Computed values

r2SCAN+rVV10 run on ferroelectric orthorhombic (Pca2_1) Hf0.5Zr0.5O2(001) sandwiched between short-circuited Ni(001) electrodes, 8 cation planes thick, ordered alloy, fcc Ni strained to fit the film, abrupt single-domain model, polarization counted from cubic fluorite, at the interface that the polarization points away from (remark: not checked against measurements) finished: areal density of Zr(film)–Ni(electrode) contacts = 13.3 per nm², shortest contact distance between film Zr and electrode Ni atoms = 2.87 Å, average Zr(film)–Ni(electrode) contact distance = 3.28 Å